Relaxed structures from a DFT study of interstitial Cl at the 90° Shockley partial in Si (Fd-3m)

They can include metastable forms and reference structures, such as a clean host or a free molecule. Learned potentials proposed many of the starting structures, and made any amorphous part.

The defect in the dipole's cell (ClSi576, charge +3), relaxed in r2SCAN:
577
Lattice="18.8433 -18.9121 -0.0004 21.0148 18.9121 -0.0003 0 0 15.3992" pbc="T T T"
Si 16.445 -13.002 0.04
Si 23.084 -12.983 0.045
Si 18.663 -12.21 0.038
Si 25.259 -12.141 0.041
Si 11.921 -9.863 0.028
Si 18.627 -9.848 -0.002
Si 7.475 -6.654 0.046
Si 9.706 -5.795 0.043
Si 30.678 5.858 0.004
Si 32.931 6.647 0.035
Si 26.248 9.062 0
Si 28.485 9.863 0.025
Si 15.184 12.179 0.038
Si 21.772 12.2 0.03
Si 17.391 12.923 0.004
Si 23.984 12.993 0.041
Si 17.345 15.253 0.015
Si 21.015 -16.151 0.091
Si 16.55 -15.362 0.084
Si 9.699 -3.38 0.065
Si 31.863 -2.901 0.093
Si 5.089 -2.75 0.099
Si 38.173 -0.409 0.07
Si 35.988 0.409 0.05
Si 35.35 2.719 0.098
Si 8.643 2.899 0.131
Si 4.35 3.574 0.098
Si 23.895 15.354 0.078
Si 19.497 16.129 0.06
Si 4.765 -0.393 0.249
Si 2.517 0.405 0.169
Si 31.826 -0.585 0.374
Si 9.091 0.621 0.526
Si 11.355 0.628 1.424
Si 15.726 -0.402 1.694
Si 24.624 0.406 1.726
Si 19.877 -3.553 1.835
Si 26.428 -3.551 1.848
Si 13.142 -3.483 1.823
Si 15.437 -2.75 1.822
Si 22.11 -2.744 1.832
Si 22.37 -0.391 1.766
Si 28.649 -0.429 1.753
Si 17.982 0.389 1.761
Si 18.267 2.74 1.822
Si 24.932 2.751 1.838
Si 11.768 2.911 1.784
Si 20.5 3.542 1.835
Si 27.222 3.497 1.846
Si 13.98 3.599 1.804
Si 14.044 5.939 1.848
Si 15.258 -9.887 1.923
Si 21.94 -9.84 1.922
Si 28.524 -9.775 1.874
Si 17.494 -9.087 1.916
Si 24.138 -9.027 1.915
Si 17.535 -6.715 1.877
Si 24.157 -6.68 1.882
Si 30.754 -6.742 1.873
Si 13.077 -5.865 1.876
Si 19.768 -5.917 1.873
Si 26.363 -5.895 1.867
Si 28.634 -2.794 1.871
Si 20.622 5.901 1.873
Si 27.311 5.875 1.888
Si 29.567 6.644 1.95
Si 16.251 6.702 1.869
Si 22.852 6.696 1.882
Si 9.686 6.817 1.864
Si 16.281 9.048 1.91
Si 22.899 9.059 1.919
Si 11.909 9.844 1.87
Si 18.487 9.829 1.917
Si 25.127 9.848 1.929
Si 17.702 -16.154 2.006
Si 19.901 -15.353 2.009
Si 19.781 -12.996 1.966
Si 15.261 -12.278 1.954
Si 21.981 -12.197 1.963
Si 10.805 -9.036 1.951
Si 10.823 -6.631 1.955
Si 6.325 -5.888 1.977
Si 32.944 -5.931 1.971
Si 6.258 -3.516 2.014
Si 35.181 -2.97 1.996
Si 8.477 -2.653 2.025
Si 35.438 -0.656 2.033
Cl 33.378 -0.106 1.98
Si 31.614 2.695 1.988
Si 5.442 2.77 2.034
Si 34.021 3.356 1.988
Si 7.57 3.67 2.042
Si 34.032 5.784 1.962
Si 7.507 6.003 1.972
Si 29.595 9.042 1.952
Si 18.469 12.18 1.956
Si 25.115 12.218 1.963
Si 20.664 12.983 1.963
Si 20.575 15.339 2.002
Si 22.768 16.143 2.013
Si 32.92 -3.575 2.058
Si 1.464 -0.406 2.094
Si 39.082 0.403 2.073
Si 5.824 0.424 2.199
Si 30.735 0.455 2.194
Si 8.097 -0.316 2.387
Si 12.366 -0.31 3.417
Si 14.654 0.402 3.595
Si 12.023 -2.654 3.739
Si 19.054 -0.407 3.693
Si 25.493 -0.398 3.731
Si 21.302 0.402 3.705
Si 27.678 0.382 3.688
Si 14.984 2.747 3.723
Si 17.204 3.534 3.749
Si 10.768 3.764 3.732
Si 18.617 -9.858 3.845
Si 25.218 -9.819 3.844
Si 14.151 -9.07 3.842
Si 20.832 -9.063 3.839
Si 27.416 -9.039 3.799
Si 14.186 -6.685 3.804
Si 20.858 -6.703 3.804
Si 27.415 -6.719 3.788
Si 29.635 -6.034 3.784
Si 16.436 -5.917 3.796
Si 23.069 -5.901 3.801
Si 29.637 -3.728 3.775
Si 16.537 -3.55 3.753
Si 23.156 -3.547 3.769
Si 18.793 -2.762 3.757
Si 25.365 -2.754 3.766
Si 28.262 2.695 3.819
Si 21.582 2.754 3.761
Si 23.836 3.549 3.769
Si 17.314 5.893 3.791
Si 23.954 5.912 3.806
Si 10.772 6.069 3.778
Si 19.532 6.684 3.802
Si 26.204 6.685 3.819
Si 12.99 6.75 3.774
Si 19.577 9.042 3.841
Si 12.995 9.073 3.797
Si 15.195 9.84 3.835
Si 21.79 9.839 3.848
Si 21.011 -16.155 3.943
Si 16.526 -15.377 3.906
Si 16.431 -13.015 3.881
Si 23.078 -12.99 3.894
Si 18.65 -12.221 3.88
Si 25.252 -12.153 3.889
Si 11.915 -9.874 3.87
Si 7.477 -6.656 3.897
Si 9.707 -5.796 3.892
Si 9.701 -3.381 3.914
Si 35.319 2.707 3.903
Si 4.346 3.568 3.948
Si 30.661 5.837 3.911
Si 32.918 6.631 3.885
Si 26.248 9.063 3.851
Si 28.486 9.861 3.88
Si 15.176 12.178 3.888
Si 21.771 12.2 3.886
Si 17.38 12.931 3.909
Si 23.984 12.992 3.894
Si 23.895 15.353 3.934
Si 19.477 16.131 3.945
Si 5.089 -2.751 3.951
Si 31.747 -2.81 3.963
Si 38.051 -0.414 4.031
Si 2.514 0.402 4.03
Si 8.644 2.899 3.98
Si 30.595 3.444 3.96
Si 17.325 15.264 3.984
Si 4.764 -0.395 4.101
Si 35.803 0.376 4.095
Si 31.061 -0.574 4.354
Si 9.095 0.622 4.375
Si 11.358 0.629 5.273
Si 28.893 -0.643 5.379
Si 15.726 -0.402 5.545
Si 17.983 0.388 5.615
Si 11.768 2.912 5.633
Si 28.513 -9.789 5.723
Si 30.728 -6.775 5.718
Si 17.541 -6.704 5.728
Si 24.138 -6.707 5.73
Si 13.079 -5.867 5.725
Si 19.77 -5.913 5.726
Si 26.341 -5.944 5.711
Si 19.871 -3.552 5.693
Si 26.378 -3.614 5.69
Si 13.144 -3.485 5.672
Si 28.581 -2.932 5.677
Si 15.438 -2.751 5.673
Si 22.099 -2.746 5.695
Si 22.304 -0.39 5.668
Si 24.518 0.426 5.665
Si 18.267 2.738 5.673
Si 24.903 2.764 5.713
Si 20.5 3.541 5.689
Si 27.189 3.529 5.74
Si 13.979 3.6 5.653
Si 14.043 5.94 5.697
Si 20.622 5.9 5.726
Si 16.249 6.704 5.717
Si 22.851 6.696 5.735
Si 9.681 6.807 5.714
Si 11.897 9.82 5.721
Si 17.68 -16.154 5.847
Si 13.076 -13.037 5.809
Si 19.771 -13.001 5.812
Si 15.302 -12.227 5.802
Si 21.971 -12.207 5.811
Si 15.279 -9.854 5.771
Si 21.929 -9.852 5.77
Si 17.509 -9.069 5.765
Si 10.807 -9.04 5.8
Si 24.125 -9.048 5.764
Si 10.826 -6.634 5.803
Si 32.904 -5.958 5.802
Si 6.327 -5.888 5.827
Si 34.162 3.5 5.834
Si 27.299 5.896 5.758
Si 7.502 5.997 5.822
Si 29.559 6.656 5.827
Si 29.594 9.049 5.813
Si 16.277 9.051 5.757
Si 22.899 9.059 5.771
Si 18.486 9.822 5.775
Si 25.128 9.847 5.781
Si 18.469 12.169 5.827
Si 25.117 12.217 5.814
Si 20.66 12.985 5.817
Si 19.884 -15.358 5.853
Si 32.839 -3.62 5.862
Si 6.261 -3.517 5.863
Si 34.992 -2.788 5.852
Si 8.479 -2.654 5.874
Si 31.918 2.683 5.851
Si 5.441 2.767 5.883
Si 7.569 3.666 5.891
Si 20.573 15.343 5.866
Si 22.766 16.143 5.869
Si 1.456 -0.407 5.952
Si 34.579 -0.448 5.956
Si 5.828 0.422 6.047
Si 39.075 0.408 5.953
Si 32.272 0.342 6.122
Si 8.102 -0.316 6.236
Si 12.367 -0.311 7.266
Si 27.975 0.325 7.359
Si 14.654 0.403 7.446
Si 25.691 -0.397 7.501
Si 27.414 -6.726 7.639
Si 29.636 -6.046 7.637
Si 16.437 -5.914 7.649
Si 29.636 -3.743 7.611
Si 16.533 -3.549 7.608
Si 23.176 -3.535 7.621
Si 18.788 -2.761 7.615
Si 12.025 -2.654 7.588
Si 25.393 -2.744 7.606
Si 19.029 -0.406 7.565
Si 21.265 0.406 7.592
Si 14.981 2.75 7.574
Si 28.36 2.667 7.613
Si 21.571 2.756 7.623
Si 17.2 3.534 7.598
Si 23.823 3.559 7.638
Si 10.768 3.763 7.583
Si 17.312 5.892 7.639
Si 10.771 6.068 7.628
Si 12.99 6.748 7.626
Si 12.994 9.069 7.649
Si 16.441 -13 7.733
Si 23.075 -12.992 7.743
Si 18.659 -12.212 7.732
Si 25.25 -12.156 7.739
Si 11.921 -9.864 7.723
Si 18.624 -9.849 7.696
Si 25.216 -9.822 7.695
Si 14.158 -9.062 7.693
Si 20.839 -9.057 7.691
Si 27.415 -9.045 7.651
Si 7.479 -6.652 7.749
Si 14.187 -6.68 7.656
Si 20.868 -6.696 7.656
Si 23.081 -5.893 7.651
Si 9.71 -5.797 7.741
Si 30.699 5.799 7.742
Si 23.95 5.919 7.665
Si 32.937 6.648 7.735
Si 19.53 6.681 7.654
Si 26.199 6.696 7.682
Si 19.577 9.037 7.694
Si 26.248 9.07 7.708
Si 15.191 9.845 7.681
Si 21.788 9.84 7.698
Si 28.487 9.867 7.736
Si 15.162 12.184 7.722
Si 21.772 12.201 7.735
Si 17.348 12.989 7.731
Si 23.985 12.993 7.743
Si 21.006 -16.155 7.787
Si 16.545 -15.362 7.768
Si 9.705 -3.381 7.762
Si 31.767 -2.868 7.81
Si 5.092 -2.749 7.8
Si 37.941 -0.407 7.839
Si 35.342 2.743 7.772
Si 8.644 2.899 7.83
Si 30.701 3.384 7.759
Si 4.343 3.567 7.795
Si 17.252 15.345 7.774
Si 23.899 15.353 7.783
Si 19.434 16.149 7.778
Si 4.771 -0.393 7.949
Si 2.523 0.405 7.873
Si 35.663 0.383 7.866
Si 31.322 -0.587 8.183
Si 9.101 0.623 8.222
Si 11.361 0.63 9.122
Si 29.062 -0.601 9.175
Si 15.714 -0.401 9.403
Si 26.427 -3.577 9.531
Si 13.141 -3.483 9.524
Si 19.883 -3.545 9.543
Si 28.645 -2.885 9.515
Si 15.434 -2.75 9.526
Si 22.116 -2.74 9.542
Si 22.387 -0.389 9.489
Si 17.965 0.391 9.478
Si 24.648 0.406 9.45
Si 18.257 2.741 9.527
Si 24.95 2.753 9.542
Si 11.768 2.914 9.484
Si 20.489 3.541 9.544
Si 27.251 3.493 9.547
Si 13.978 3.604 9.506
Si 15.285 -9.846 9.623
Si 21.938 -9.843 9.621
Si 28.514 -9.79 9.575
Si 17.515 -9.063 9.616
Si 24.136 -9.035 9.615
Si 30.734 -6.778 9.573
Si 17.547 -6.697 9.579
Si 24.157 -6.689 9.58
Si 13.079 -5.865 9.576
Si 19.778 -5.907 9.577
Si 26.364 -5.916 9.561
Si 14.041 5.945 9.551
Si 20.618 5.898 9.576
Si 27.323 5.872 9.59
Si 16.248 6.705 9.564
Si 22.845 6.701 9.587
Si 9.681 6.806 9.565
Si 16.277 9.05 9.6
Si 22.899 9.062 9.62
Si 11.899 9.819 9.574
Si 18.479 9.841 9.612
Si 25.126 9.854 9.631
Si 18.454 12.197 9.645
Si 17.695 -16.148 9.697
Si 19.896 -15.353 9.704
Si 13.083 -13.025 9.665
Si 19.779 -12.994 9.663
Si 15.31 -12.218 9.655
Si 21.979 -12.2 9.662
Si 10.81 -9.036 9.651
Si 10.825 -6.631 9.655
Si 32.916 -5.973 9.658
Si 6.328 -5.881 9.674
Si 32.859 -3.64 9.718
Si 6.265 -3.513 9.71
Si 35 -2.769 9.708
Si 8.484 -2.653 9.722
Si 39.048 0.405 9.74
Si 31.948 2.661 9.713
Si 5.44 2.768 9.731
Si 34.176 3.515 9.693
Si 7.568 3.667 9.741
Si 7.502 5.997 9.672
Si 29.583 6.634 9.655
Si 29.603 9.037 9.655
Si 25.119 12.221 9.662
Si 20.654 12.992 9.656
Si 20.558 15.35 9.691
Si 22.757 16.146 9.705
Si 1.44 -0.404 9.772
Si 34.634 -0.42 9.845
Si 5.842 0.425 9.889
Si 8.111 -0.315 10.082
Si 32.346 0.323 10.054
Si 12.358 -0.31 11.12
Si 28.062 0.33 11.19
Si 25.757 -0.39 11.34
Si 14.643 0.404 11.3
Si 12.021 -2.654 11.44
Si 25.422 -2.732 11.45
Si 19.06 -0.404 11.4
Si 21.313 0.402 11.413
Si 14.978 2.749 11.425
Si 10.767 3.764 11.434
Si 18.632 -9.841 11.546
Si 25.221 -9.815 11.546
Si 14.162 -9.057 11.545
Si 20.847 -9.049 11.542
Si 27.419 -9.036 11.502
Si 14.19 -6.676 11.507
Si 20.878 -6.688 11.505
Si 27.424 -6.715 11.49
Si 29.645 -6.033 11.489
Si 16.441 -5.91 11.498
Si 23.094 -5.883 11.501
Si 29.656 -3.727 11.465
Si 16.538 -3.545 11.456
Si 23.198 -3.525 11.467
Si 18.796 -2.758 11.461
Si 28.384 2.674 11.462
Si 21.585 2.754 11.46
Si 17.196 3.539 11.451
Si 23.84 3.55 11.462
Si 17.309 5.898 11.49
Si 23.956 5.913 11.503
Si 10.77 6.07 11.481
Si 19.527 6.684 11.498
Si 26.205 6.688 11.51
Si 12.987 6.755 11.481
Si 19.576 9.04 11.527
Si 12.991 9.079 11.508
Si 26.25 9.066 11.548
Si 15.198 9.831 11.531
Si 21.788 9.842 11.544
Si 21.01 -16.151 11.637
Si 16.566 -15.35 11.619
Si 16.454 -12.99 11.585
Si 23.079 -12.987 11.594
Si 18.669 -12.204 11.583
Si 25.253 -12.15 11.591
Si 11.925 -9.857 11.576
Si 7.477 -6.649 11.592
Si 9.709 -5.796 11.592
Si 9.701 -3.381 11.615
Si 5.094 -2.749 11.642
Si 35.368 2.754 11.625
Si 30.721 3.394 11.602
Si 4.346 3.571 11.646
Si 30.709 5.808 11.589
Si 32.946 6.657 11.589
Si 28.486 9.871 11.57
Si 15.179 12.163 11.568
Si 21.773 12.202 11.573
Si 17.361 12.98 11.574
Si 23.985 12.994 11.587
Si 17.278 15.333 11.608
Si 23.9 15.354 11.619
Si 19.455 16.146 11.621
Si 31.797 -2.883 11.669
Si 38.021 -0.403 11.674
Si 2.539 0.409 11.687
Si 35.782 0.406 11.698
Si 8.642 2.9 11.68
Si 4.78 -0.392 11.781
Si 31.377 -0.605 12.086
Si 9.092 0.623 12.077
Si 11.353 0.63 12.977
Si 29.11 -0.587 13.052
Si 15.723 -0.401 13.245
Si 22.402 -0.387 13.329
Si 17.979 0.391 13.312
Si 24.666 0.408 13.281
Si 11.766 2.912 13.335
Si 28.516 -9.78 13.428
Si 17.551 -6.695 13.428
Si 24.166 -6.681 13.432
Si 30.731 -6.744 13.44
Si 13.079 -5.865 13.427
Si 19.782 -5.904 13.424
Si 26.374 -5.905 13.412
Si 26.44 -3.566 13.384
Si 13.142 -3.483 13.374
Si 19.89 -3.542 13.389
Si 28.659 -2.863 13.366
Si 15.435 -2.749 13.373
Si 22.126 -2.737 13.385
Si 18.266 2.742 13.371
Si 24.94 2.757 13.38
Si 20.5 3.544 13.385
Si 27.225 3.509 13.37
Si 13.977 3.601 13.356
Si 14.042 5.941 13.399
Si 20.621 5.903 13.421
Si 27.313 5.884 13.428
Si 16.247 6.706 13.42
Si 22.851 6.697 13.43
Si 9.682 6.814 13.417
Si 11.896 9.843 13.434
Si 13.097 -13.014 13.519
Si 19.783 -12.99 13.516
Si 15.32 -12.211 13.507
Si 21.983 -12.194 13.514
Si 15.289 -9.841 13.474
Si 21.943 -9.837 13.473
Si 17.519 -9.059 13.467
Si 10.809 -9.035 13.502
Si 24.141 -9.027 13.466
Si 10.825 -6.63 13.506
Si 32.937 -6 13.504
Si 6.325 -5.886 13.524
Si 35.043 -2.802 13.548
Si 39.155 0.424 13.547
Si 34.203 3.528 13.548
Si 7.504 6.001 13.523
Si 29.565 6.666 13.478
Si 16.278 9.053 13.458
Si 22.899 9.06 13.466
Si 29.595 9.057 13.492
Si 18.489 9.82 13.453
Si 25.128 9.848 13.477
Si 18.476 12.165 13.474
Si 25.116 12.218 13.51
Si 20.667 12.982 13.502
Si 20.586 15.338 13.527
Si 22.777 16.144 13.548
Si 17.701 -16.145 13.554
Si 19.901 -15.347 13.559
Si 32.906 -3.677 13.551
Si 6.258 -3.515 13.56
Si 8.477 -2.653 13.574
Si 1.509 -0.401 13.604
Si 34.791 -0.442 13.642
Si 31.969 2.708 13.562
Si 5.44 2.77 13.583
Si 7.569 3.669 13.592
Si 5.821 0.423 13.744
Si 32.575 0.404 13.791
Si 8.095 -0.315 13.935
Si 12.364 -0.31 14.968
Si 28.055 0.358 15.047
Si 14.652 0.403 15.145
Si 19.054 -0.405 15.241
Si 25.748 -0.392 15.185
Si 21.303 0.404 15.246
Si 27.44 -6.683 15.347
Si 16.438 -5.914 15.347
Si 23.089 -5.884 15.349
Si 16.537 -3.548 15.304
Si 23.194 -3.526 15.316
Si 18.794 -2.759 15.306
Si 12.021 -2.653 15.289
Si 25.42 -2.733 15.302
Si 14.983 2.748 15.272
Si 28.333 2.706 15.289
Si 21.585 2.755 15.308
Si 17.203 3.536 15.298
Si 23.841 3.548 15.312
Si 10.766 3.764 15.284
Si 17.314 5.894 15.339
Si 10.772 6.069 15.329
Si 19.531 6.686 15.349
Si 12.99 6.751 15.327
Si 25.231 -9.802 15.397
Si 14.156 -9.063 15.395
Si 20.842 -9.052 15.392
Si 27.43 -9.012 15.354
Si 14.188 -6.68 15.357
Si 20.874 -6.69 15.354
Si 29.656 -5.953 15.358
Si 29.659 -3.618 15.352
Si 30.628 3.472 15.388
Si 23.955 5.911 15.353
Si 26.206 6.683 15.363
Si 19.577 9.044 15.385
Si 12.997 9.073 15.351
Si 15.198 9.841 15.392
Si 21.79 9.84 15.395
